DFT results

rev-vdW-DF2 gives CH2CHCHCH2 adsorbed on N/Ti-terminated TiN(100) a closest C(ads)–Ti(surf) contact of 2.25 Å and a r_max(C–C), adsorbate-internal bonds of 1.46 Å.